Within LAK, ScInGaAlO6 (#146) (remark: doubtful: it includes the strain energy of another functional's geometry) is found to have a mixing energy relative to ScIn2AlO6 and ScGa2AlO6 in the R3 structure of 26.22 meV per atom.